Calculated properties

According to r2SCAN, brittle cleavage along a (111) sheet of Ga solutes occupying Si lattice sites in silicon (Fd-3m) (1.95 Ga per nm² or 1 per 4 primitive cells of the plane, neutral cell, cut between atomic planes 2.36 Å apart) has a traction (at a rigid opening of 0.25 Å) of 16.3 GPa, a traction (at a rigid opening of 0.45 Å) of 20.5 GPa, a traction (at a rigid opening of 0.6 Å) of 21.1 GPa, a traction (at a rigid opening of 0.65 Å) of 21.1 GPa, a traction (at a rigid opening of 0.9 Å) of 19.4 GPa and a traction (at a rigid opening of 1.4 Å) of 13.8 GPa.

According to transition-state theory on r2SCAN+rVV10, the reaction O-H* + MoO2Cl2 → O-MoO2Cl* + HCl at a full inhibitor layer of aniline (bound by aniline + OH* → C6H6N* + H2O; 2.7 per nm²) on OH-terminated amorphous TiO2 (4.1 OH nm⁻²) (1.46 nm² cell, gas at 10 Pa) (remark: not checked against measurements; one patch of a glass that a learned potential made; with estimated vibrations) has a log10 of the rate constant of desorption of the gaseous product in s⁻¹ (400 °C) of 11.7 and a log10 of the reaction probability per collision (400 °C) of 0.0.

At the r2SCAN level, ruthenium (P6_3/mmc) (in biaxial tension in (10-10), equal strains in the plane, free along its normal) (remark: past the first instability in r2SCAN) shows a strain energy (at 15% biaxial strain) of 822.9 meV/atom and a strain energy (at 16% biaxial strain) of 895.3 meV/atom.

According to scalar-relativistic r2SCAN, the Mg–Fe pair (neutral atoms, isolated) (lowest electronic state found) has a highest occupied orbital energy (1.6 Å apart) of -3.73 eV, a highest occupied orbital energy (1.8 Å apart) of -3.80 eV, a highest occupied orbital energy (2 Å apart) of -3.90 eV, a highest occupied orbital energy (2.2 Å apart) of -4.03 eV and a highest occupied orbital energy (2.4 Å apart) of -3.67 eV.

At the optB88-vdW//r2SCAN+rVV10 level, the reaction Mo(PhEt)2 → C16H19Mo* + H* (by C-H scission, on the surface's metal atoms; Mo(PhEt)2 = bis(ethylbenzene)molybdenum) at a full inhibitor layer of pyridine (bound by pyridine → C5H4N* + ½ H2; 4.5 per nm²) on bare (100) face of TiN (1.78 nm² cell) (remark: not checked against measurements; a structure isn't fully relaxed; its electronic state is in doubt; other bonds change too; the inhibitors move aside, over an unknown barrier) shows a transition-state energy (relative to the separated reactants) of 1.79 eV and a shift of the transition-state energy by the inhibitor (inhibited less uninhibited surface, each at its best site) of 1.89 eV.

At the transition-state theory on r2SCAN+rVV10 (no better than guessing on published processes) level, the initial uptake of (1-ethyl-1,4-cyclohexadiene)(ethylbenzene)ruthenium with no inhibitor on (100) face of Cu2O with 5.6 bridging OH groups per square nanometer, as a model of natively oxidized copper, against amorphous SiO2 with 4.1 OH groups per square nanometer (precursor at 10 Pa) (remark: this method missed its lab check on sticking probabilities; first steps on ideal surfaces, not a film's selectivity; one patch of a glass that a learned potential made; the limits are for a further step that takes 1 s or no time; the reference surface relaxed to a lower form; the slab has a lower form; this approach missed its lab check on selectivity; uptake on SiO2 is rough; uptake on oxidised Cu may be too low) shows a lower limit of log10 of the uptake rate on oxidised Cu over that on SiO2 (150 °C) of -14.1, a lower limit of log10 of the uptake rate on oxidised Cu over that on SiO2 (250 °C) of -14.9, a lower limit of log10 of the uptake rate on oxidised Cu over that on SiO2 (350 °C) of -15.0, a upper limit of log10 of the uptake rate on oxidised Cu over that on SiO2 (150 °C) of -5.4, a upper limit of log10 of the uptake rate on oxidised Cu over that on SiO2 (250 °C) of -1.7 and a upper limit of log10 of the uptake rate on oxidised Cu over that on SiO2 (350 °C) of -0.2.

At the LAK + Boltzmann transport with a constant relaxation time level, RuYB2 (Pnma) (r2SCAN structure, axes b < a < c) (remark: the same calculation in r2SCAN missed its lab check on Hall coefficients for a constant mean free path) shows an ordinary weak-field Hall coefficient at 295 K (negative if electron-like) (field along a) of 5.45 ×10⁻¹⁰ m³/C, an ordinary weak-field Hall coefficient at 295 K (negative if electron-like) (field along b) of 7.19 ×10⁻¹⁰ m³/C, an ordinary weak-field Hall coefficient at 295 K (negative if electron-like) (field along c) of 6.04 ×10⁻¹⁰ m³/C and an ordinary weak-field Hall coefficient at 295 K (negative if electron-like) (averaged over directions) of 6.23 ×10⁻¹⁰ m³/C.

According to r2SCAN, an In atom (with a share of the trapped electrons; neighbours O at 2.11, 2.16, 2.37 and 2.44 Å; nearest metal Zn at 2.63 Å; 4.04 Å from the defect) at an O vacancy holding one H (charge -1; as H on metal; the missing O was bonded to 1 In and 3 Zn; nearest metals Zn at 1.7 Å, In at 2.0 Å, Zn at 2.3 Å, Zn at 3.1 Å and Zn at 3.2 Å) in low-density amorphous structure of InGaZnO4 at 4.75 grams per cubic centimetre (remark: not checked against measurements; a learned potential made the glass; it may ionize in a larger cell; metals trap two of the electrons, and in HSE06 such forms are almost never as stable as charge +1; without the cell's charged background, about 0.2 eV higher per unit of positive charge; with the core hole its sign may differ) has an initial-state In 1s binding-energy shift (relative to its element's mean in the defect-free film) of -0.28 eV and an initial-state In 1s binding-energy shift (relative to the same atom without the defect) of -0.54 eV.